Calculated properties

Q: What does r²SCAN+rVV10 give for one Si atom on free-standing graphene with a divacancy rebuilt as three pentagons and three heptagons (where it lands)?
A: The harmonic wavenumber of the guest with the sheet held still (highest mode) is 425 cm-1, the harmonic wavenumber of the guest with the sheet held still (2nd highest mode) is 179 cm-1 and the harmonic wavenumber of the guest with the sheet held still (3rd highest mode) is 179 cm-1.

Q: What does r²SCAN+rVV10 give for a single Br atom on free-standing graphene with a divacancy whose 4 edge carbons are substituted by N (atom at the site where it lands) (remark: within the noise)?
A: The harmonic wavenumber of the guest with the sheet held still (highest mode) is 83 cm-1, the harmonic wavenumber of the guest with the sheet held still (2nd highest mode) is 53 cm-1 and the harmonic wavenumber of the guest with the sheet held still (3rd highest mode) is 43 cm-1.

Task: estimate the r²SCAN+rVV10 result for one F atom on free-standing graphene with a Stone-Wales defect (at the top of the permeation barrier) (remark: bonds of the sheet break open).
Answer: harmonic wavenumber of the guest with the sheet held still (highest mode) 803 cm-1, harmonic wavenumber of the guest with the sheet held still (2nd highest mode) 508 cm-1 and harmonic wavenumber of the guest with the sheet held still (3rd highest mode, negative if imaginary) -246 cm-1

Task: estimate the r²SCAN+rVV10 result for one F atom on free-standing monolayer 1H-MoS2 with two S vacancies, one in each face and as close as they can be (atom at the site where it lands).
Answer: harmonic wavenumber of the guest with the sheet held still (highest mode) 396 cm-1, harmonic wavenumber of the guest with the sheet held still (2nd highest mode) 342 cm-1 and harmonic wavenumber of the guest with the sheet held still (3rd highest mode) 318 cm-1

Task: estimate the r²SCAN+rVV10 result for one H atom on free-standing graphene with a divacancy rebuilt as three pentagons and three heptagons (atom at the site where it lands).
Answer: harmonic wavenumber of the guest with the sheet held still (highest mode) 2816 cm-1, harmonic wavenumber of the guest with the sheet held still (2nd highest mode) 1158 cm-1 and harmonic wavenumber of the guest with the sheet held still (3rd highest mode) 1050 cm-1

Task: estimate the r²SCAN+rVV10 result for one C atom on free-standing graphene with a Stone-Wales defect (where it lands).
Answer: harmonic wavenumber of the guest with the sheet held still (highest mode) 986 cm-1, harmonic wavenumber of the guest with the sheet held still (2nd highest mode) 740 cm-1 and harmonic wavenumber of the guest with the sheet held still (3rd highest mode) 380 cm-1

Q: What does r²SCAN+rVV10 give for single Se atom on free-standing graphene, V6 pore, 6 rim C–H terminations (one H per rim atom) (at the top of the permeation barrier)?
A: The harmonic wavenumber of the guest with the sheet held still (highest mode) is 237 cm-1 and the harmonic wavenumber of the guest with the sheet held still (2nd highest mode) is 143 cm-1.

Q: What does r²SCAN+rVV10 give for one N atom on free-standing graphene with a divacancy whose 4 rim atoms each carry one H (at the top of the permeation barrier)?
A: The harmonic wavenumber of the guest with the sheet held still (highest mode) is 757 cm-1, the harmonic wavenumber of the guest with the sheet held still (2nd highest mode) is 419 cm-1 and the harmonic wavenumber of the guest with the sheet held still (3rd highest mode, negative if imaginary) is -240 cm-1.